DFT results

PBE+D3(BJ) predicts that BiSbTe3 (space group P2_1/m) has an energy relative to the P2/m order of -0.787 meV/atom. SCAN predicts that TaNbW2 (space group C2/m) (C2/m order with 44% unlike pairs) (remark: doubtful: it includes the strain energy of another functional's geometry) has an energy relative to the P2/m order of -2.463 meV/atom.